Computed values

third intermediate in the aqueous cleavage of the Si-O bond of SiF3-OSi(OH)3 (a cluster model of SiO2) by H2O2 (keeping its O-O bond), 3 further explicit waters, etchant at 1 mol/L, associative path; at this point: adduct | B3LYP-D4/C-PCM | Si-O distance (bond to the leaving group): 1.975 Å